[DFT (PBEsol)] Ca2 Cr1 O6 Sb1 in C2/m, #12 (remark: without LO-TO splitting): highest zone-center phonon = 722 cm⁻¹
[r2SCAN meta-GGA] Al2 Hf1 Mg1 N4 in P2/m, #10: volume = 10 Å³ per atom